Simulation summary

- amorphous InGaZnO4 (cooled at 3 K/ps), O atom (bonded to 2 In and 1 Ga; 3.83 Å from the defect) at interstitial H (charge -1; as a hydroxyl; nearest metals Ga at 2.4 Å, In at 2.7 Å, Ga at 2.7 Å, In at 2.9 Å and Ga at 3.2 Å): r²SCAN (remark: not checked against measurements; a learned potential made the glass; it may ionize in a larger cell; metals trap two of the electrons, and in HSE06 such forms are almost never as stable as charge +1; without the cell's charged background, about 0.2 eV higher per unit of positive charge; with the core hole its sign may differ) O 1s XPS binding energy shift (initial-state approximation) referenced to the mean of all O sites in the defect-free film -0.11 eV, initial-state chemical shift of the O 1s XPS binding energy from the same atom's defect-free value 0.03 eV
- a-SiO2 slab with 4.1 surface OH per nm², reaction [C4H7O2]* + HfCp(NMe2)3 → NMe2* + [C4H7O2]Hf(C5H5)(NMe2)2 (HfCp(NMe2)3 = (cyclopentadienyl)tris(dimethylamido)hafnium) at a full inhibitor layer of butanoic acid (bound by nPrCOOH + OH* → C4H7O2* + H2O; 3.4 per nm²), 1.45 nm² cell: HSE06-D3(BJ)//r2SCAN+rVV10 (remark: not checked against measurements; one patch of a glass that a learned potential made; the slab has a lower form) reaction energy to the adsorbed products, relative to the separated reactants -1.21 eV, reaction energy including product desorption, relative to the separated reactants -0.38 eV